{"formula": "reconstructed F-terminated amorphous Al2O3", "case": "recoil ejection of AlF from the surface, E_kick = 20.1 eV away from the surface along its normal, on AlF as a whole incl. bridging ligands, single run, 3 Al-O and 1 F-Al anchoring bonds, Al 2.74 Å below the topmost atom, 1.11 nm² cell, 0 K", "xc": "r²SCAN molecular dynamics", "remark": "a learned potential made the glass", "increase in potential energy at t = 5.92 fs [eV]": 1.58, "increase in potential energy at t = 12.05 fs [eV]": 3.72, "increase in potential energy at t = 18.43 fs [eV]": 5.71, "increase in potential energy at t = 24.96 fs [eV]": 7.39, "increase in potential energy at t = 33.74 fs [eV]": 9.08, "increase in potential energy at t = 43.86 fs [eV]": 9.81}
{"formula": "rearranged form of amorphous InGaZnO4 with OH, then modified (added HF: 3.4 per nm²)", "case": "recoil ejection of ZnF from the surface, kick along the outward normal to the group ZnF as a whole with ligands that it shared with its neighbours, which has 3 Zn-O and 1 F-Zn bonds to the surface and whose Zn lies 1.29 Å below the highest atom, 1.16 nm² cell at 0 K, one trajectory after a recoil of 8.927 eV", "xc": "r²SCAN molecular dynamics", "remark": "may be off, as the trajectory didn't conserve energy well; a learned potential made the glass", "increase in potential energy at t = 11.8 fs [eV]": 0.60, "increase in potential energy at t = 23.8 fs [eV]": 1.29, "increase in potential energy at t = 35.8 fs [eV]": 2.19, "increase in potential energy at t = 50.8 fs [eV]": 3.54, "increase in potential energy at t = 67.3 fs [eV]": 4.50, "increase in potential energy at t = 88.3 fs [eV]": 4.98}
{"formula": "α-cristobalite SiO2(101) with 4.9 F per nm², then modified (O replaced by 2 F: 0.6 per nm²)", "case": "recoil ejection of SiF2 from the surface, 1.63 nm² cell, 0 K, one simulation of a 17.87 eV kick along the outward normal to the whole SiF2 unit, which is anchored by 2 Si-O bonds and whose Si sits 1.00 Å below the top atom", "xc": "r²SCAN molecular dynamics", "increase in potential energy at t = 7.52 fs [eV]": 2.56, "increase in potential energy at t = 15.42 fs [eV]": 5.81, "increase in potential energy at t = 26.15 fs [eV]": 9.27, "increase in potential energy at t = 43.38 fs [eV]": 12.26, "increase in potential energy at t = 78.43 fs [eV]": 14.01}
{"formula": "β-Si3N4(0001), bare and reconstructed", "case": "one impact of a neutral 25 eV Ar atom, incidence: normal, impact parameters: 0.67 Å (N, 0.5 Å deep) and 1.64 Å (Si, 0.9 Å deep), slab temperature: 0 K, depth origin: topmost host atom, positive downward", "xc": "r²SCAN molecular dynamics", "remark": "one trajectory, not a mean", "increase in potential energy at t = 1.2 fs [eV]": 0.00, "increase in potential energy at t = 7.1 fs [eV]": 0.23, "increase in potential energy at t = 13.1 fs [eV]": 2.04, "increase in potential energy at t = 19.7 fs [eV]": 7.82, "increase in potential energy at t = 21.2 fs [eV]": 8.88, "increase in potential energy at t = 29.4 fs [eV]": 10.08}
{"formula": "fluorinated m-HfO2(-111) (18.3 F/nm²)", "case": "one impact of a neutral 25 eV Ar atom, tilted 30° from normal incidence, impact parameter 1.02 Å relative to F 1.2 Å above the top and 1.97 Å relative to F 1.0 Å above the top, 0 K, depth referenced to the highest host atom (negative above)", "xc": "r²SCAN molecular dynamics", "remark": "the total energy wasn't well conserved; one trajectory, not a mean", "increase in potential energy at t = 1.2 fs [eV]": -0.01, "increase in potential energy at t = 7.1 fs [eV]": 0.01, "increase in potential energy at t = 13 fs [eV]": 0.16, "increase in potential energy at t = 18.9 fs [eV]": 1.24, "increase in potential energy at t = 25 fs [eV]": 5.44, "increase in potential energy at t = 27.5 fs [eV]": 6.81}
{"formula": "Si0.5Ge0.5(100)-2×1:H (one per dimer atom) + O (19.6 per nm²)", "case": "recoil ejection of OH from the surface, OH launched as a whole with 7.25 eV along the outward normal, its O having 1 bond to surface Si and lying 1.43 Å below the outermost atom, 1.22 nm² surface cell, T = 0 K, single trajectory", "xc": "r²SCAN molecular dynamics", "increase in potential energy at t = 6.19 fs [eV]": 1.69, "increase in potential energy at t = 13.62 fs [eV]": 3.46, "increase in potential energy at t = 22.49 fs [eV]": 4.84, "increase in potential energy at t = 35.99 fs [eV]": 5.59, "increase in potential energy at t = 51.88 fs [eV]": 5.79, "increase in potential energy at t = 72.88 fs [eV]": 6.23}
{"formula": "initially bare Si(100), with buckled dimers (p(2×2)), then modified (added Br: 13.5 per nm²)", "case": "recoil ejection of Si2Br5 from the surface, kick along the outward normal to the group Si2Br5 as a whole, which has 1 Si-Si bond to the surface and whose Si lies 3.48 Å below the highest atom, 1.18 nm² cell at 0 K, one trajectory after a recoil of 1.925 eV", "xc": "r²SCAN molecular dynamics", "remark": "may be off, as the trajectory didn't conserve energy well", "increase in potential energy at t = 59.45 fs [eV]": 0.43, "increase in potential energy at t = 138.94 fs [eV]": 1.20, "increase in potential energy at t = 365.5 fs [eV]": 1.67, "increase in potential energy at t = 683.47 fs [eV]": 1.64, "increase in potential energy at t = 961.7 fs [eV]": 1.57, "increase in potential energy at t = 1231.97 fs [eV]": 1.51}
{"formula": "GaAs(100)-(2×2), ending in As-S pairs", "case": "recoil ejection of As from the surface, kick along the outward normal to the As atom, which has 2 As-Ga and 1 As-S bonds to the surface and is outermost, 1.28 nm² cell at 0 K, one trajectory after a recoil of 6.679 eV", "xc": "r²SCAN molecular dynamics", "increase in potential energy at t = 14.13 fs [eV]": 0.96, "increase in potential energy at t = 26.57 fs [eV]": 2.42, "increase in potential energy at t = 45.19 fs [eV]": 4.12, "increase in potential energy at t = 69.89 fs [eV]": 5.16, "increase in potential energy at t = 120.85 fs [eV]": 5.40, "increase in potential energy at t = 205.79 fs [eV]": 5.23}
{"formula": "initially bare Cu(110), then modified (added N: 2.8 per nm²)", "case": "recoil ejection of N from the surface, kick along the outward normal to the N atom, which has 4 N-Cu bonds to the surface and lies 0.02 Å below the highest atom, 0.72 nm² cell at 0 K, one trajectory after a recoil of 5.247 eV", "xc": "r²SCAN molecular dynamics", "increase in potential energy at t = 6.47 fs [eV]": 0.65, "increase in potential energy at t = 13.75 fs [eV]": 1.99, "increase in potential energy at t = 21.32 fs [eV]": 3.22, "increase in potential energy at t = 34.54 fs [eV]": 4.04, "increase in potential energy at t = 51.32 fs [eV]": 4.44, "increase in potential energy at t = 76.58 fs [eV]": 4.87}
{"formula": "initially bare TiN(100), after adding 8.4 O per nm²", "case": "one impact of a neutral 25 eV Ar atom, normal incidence, impact parameters 1.91 Å to O (0.2 Å above the surface) and 0.89 Å to N (2.0 Å below), slab at 0 K, depth measured from the topmost host atom, positive inward", "xc": "r²SCAN molecular dynamics", "remark": "one trajectory, not a mean", "increase in potential energy at t = 1.2 fs [eV]": -0.02, "increase in potential energy at t = 7.1 fs [eV]": 0.05, "increase in potential energy at t = 13 fs [eV]": 0.45, "increase in potential energy at t = 19 fs [eV]": 1.31, "increase in potential energy at t = 25 fs [eV]": 1.92, "increase in potential energy at t = 31.2 fs [eV]": 4.48}
{"formula": "W(110) with 14.2 nm⁻² of F added to the clean surface", "case": "one impact of a neutral 25 eV Ar atom, incident along the normal, aimed at a point 0.1 Å from the middle of the widest gap between the top atoms, on a line that passes 1.92 Å from F 1.6 Å above the top and 1.74 Å from F 1.2 Å above the top, slab at 0 K, depths below the host's highest atom, negative above it", "xc": "r²SCAN molecular dynamics", "remark": "one trajectory, not a mean", "increase in potential energy at t = 1.2 fs [eV]": -0.03, "increase in potential energy at t = 7.1 fs [eV]": 0.08, "increase in potential energy at t = 13 fs [eV]": 1.00, "increase in potential energy at t = 19 fs [eV]": 3.88, "increase in potential energy at t = 26.8 fs [eV]": 9.21, "increase in potential energy at t = 32.8 fs [eV]": 16.73}
{"formula": "clean (110) surface of molybdenum", "case": "one impact of a neutral 35 eV Ar atom, at normal incidence, aiming point 0.1 Å from the center of the largest gap between surface atoms, line of incidence 1.56 and 1.72 Å from two surface Mo atoms, substrate at 0 K, depths relative to the highest substrate atom, positive into the substrate", "xc": "r²SCAN molecular dynamics", "remark": "one trajectory, not a mean", "increase in potential energy at t = 34.9 fs [eV]": 18.13, "increase in potential energy at t = 47.7 fs [eV]": 17.69, "increase in potential energy at t = 71 fs [eV]": 17.72, "increase in potential energy at t = 103.4 fs [eV]": 19.54, "increase in potential energy at t = 132.3 fs [eV]": 24.08, "increase in potential energy at t = 160.6 fs [eV]": 21.03}
{"formula": "initially adsorbate-free Al(111) slab with H added at an areal density of 29.0 nm⁻²", "case": "recoil ejection of Al from the surface, kick along the outward normal to the Al atom, which has 6 Al-H and 1 Al-Al bonds to the surface and lies 1.93 Å below the highest atom, 0.83 nm² cell at 0 K, one trajectory after a recoil of 6.317 eV", "xc": "r²SCAN molecular dynamics", "increase in potential energy at t = 87.12 fs [eV]": 3.95, "increase in potential energy at t = 118.08 fs [eV]": 4.50, "increase in potential energy at t = 161.26 fs [eV]": 4.60}
{"formula": "bare Ag(100)", "case": "recoil ejection of Ag from the surface, kick along the outward normal to the Ag atom, which has 8 Ag-Ag bonds to the surface and is outermost, 1.33 nm² cell at 0 K, one trajectory after a recoil of 3.781 eV", "xc": "r²SCAN molecular dynamics", "increase in potential energy at t = 204.38 fs [eV]": 3.28, "increase in potential energy at t = 264.38 fs [eV]": 3.45}
{"formula": "fluorinated anatase TiO2(001), with 4.7 terminal F per nm²", "case": "recoil ejection of O from the surface, single trajectory, O bonded to 3 Ti atoms of the slab and 1.90 Å lower than the highest atom, given 13.44 eV of kinetic energy along the outward normal, 1.28 nm² supercell, T = 0 K", "xc": "r²SCAN molecular dynamics", "increase in potential energy at t = 4.3 fs [eV]": 1.18, "increase in potential energy at t = 8.93 fs [eV]": 3.57, "increase in potential energy at t = 13.35 fs [eV]": 5.88, "increase in potential energy at t = 19.82 fs [eV]": 7.29, "increase in potential energy at t = 27.53 fs [eV]": 7.81, "increase in potential energy at t = 36.82 fs [eV]": 8.75}
{"formula": "HCl/Ge(100) at a coverage of 0.8 HCl per nm² (starting from the clean p(2×2) buckled-dimer surface)", "case": "recoil ejection of H from the surface, 3.266 eV primary knock-on atom H, 0.52 Å deeper than the outermost atom, 1 H–Ge bond to the slab, directed along the normal toward vacuum, 1.28 nm² cell, 0 K, one simulation", "xc": "r²SCAN molecular dynamics", "increase in potential energy at t = 2.28 fs [eV]": 1.04, "increase in potential energy at t = 5.35 fs [eV]": 2.29, "increase in potential energy at t = 10 fs [eV]": 2.80, "increase in potential energy at t = 16.69 fs [eV]": 3.01}
{"formula": "GaN(0001) covered with ¾ Cl per top-layer Ga", "case": "one impact of a neutral 50 eV Ar atom, θ = 0°, impact point 0.1 Å from the topmost atom, Cl, trajectory 0.13 Å from Cl sitting 2.1 Å above the top and 0.40 Å from top-level Ga, T = 0 K, depth measured downward from the host's top atom, negative above it", "xc": "r²SCAN molecular dynamics", "remark": "one trajectory, not a mean", "increase in potential energy at t = 0.8 fs [eV]": -0.02, "increase in potential energy at t = 5 fs [eV]": 0.07, "increase in potential energy at t = 9.2 fs [eV]": 1.14, "increase in potential energy at t = 13.5 fs [eV]": 8.00, "increase in potential energy at t = 18.8 fs [eV]": 26.23, "increase in potential energy at t = 20.1 fs [eV]": 25.32}
{"formula": "bare 4H-SiC(11-20)", "case": "recoil ejection of Si from the surface, single trajectory, Si bonded to 3 C atoms of the slab and 0.23 Å lower than the highest atom, given 14.0 eV of kinetic energy along the outward normal, 1.07 nm² supercell, T = 0 K", "xc": "r²SCAN molecular dynamics", "increase in potential energy at t = 5.59 fs [eV]": 1.40, "increase in potential energy at t = 11.55 fs [eV]": 3.09, "increase in potential energy at t = 16.89 fs [eV]": 4.12, "increase in potential energy at t = 23.88 fs [eV]": 6.06, "increase in potential energy at t = 32.11 fs [eV]": 8.27, "increase in potential energy at t = 42.21 fs [eV]": 10.05}
{"formula": "initially bare diamond(100), with symmetric dimers (2×1), then modified (added F: 7.9 per nm²)", "case": "recoil ejection of F from the surface, single trajectory, topmost F bonded to 1 surface C atom and given 5.645 eV of kinetic energy along the outward normal, 1.01 nm² supercell, T = 0 K", "xc": "r²SCAN molecular dynamics", "increase in potential energy at t = 7.58 fs [eV]": 1.78, "increase in potential energy at t = 17.68 fs [eV]": 3.69, "increase in potential energy at t = 32.22 fs [eV]": 4.56, "increase in potential energy at t = 50.41 fs [eV]": 4.81}